Calculated properties

Task: estimate the r²SCAN result for hexagonal Pt2PbGe2 (space group P63/mmc).
Answer: V/N 20 Å³ per atom

Task: estimate the r²SCAN result for tetragonal CoPt (space group P4/nmm).
Answer: bulk elastic modulus 239 GPa